formula, case, functional, remark, activation barrier relative to the adsorbed state [eV], ETS relative to separated reactants [eV], reverse barrier from the adsorbed products [eV]
hydroxylated α-cristobalite SiO₂(101) with 4.9 single silanols per nm², "reaction O-Ni(iPr-amd)* + N2H4 → O-Ni(NHNH2)* + HiPr-amd (co-reactant's ligand exchange; following O-H* + Ni(iPr-amd)2 → O-Ni(iPr-amd)* + HiPr-amd; the grafted Ni is bonded to one O and one OH of the surface; iPr-amd = N,N'-diisopropylacetamidinato), periodic surface cell, 1.63 nm²", r2SCAN+rVV10, this method missed its lab check on barriers; a higher saddle may lie on the way; a spin crossing wasn't calculated; the reference surface isn't in its lowest form; the reference surface relaxed to a lower form; the surface rearranged as it relaxed, 0.95, -0.42, 0.17